Simulation summary

PBEsol predicts that tetragonal zirconia has a bulk modulus K of 191 GPa. As measured, ZrO2 (ZrO2 type, 7-coordinated, P21/c) has a bulk modulus of 210 GPa.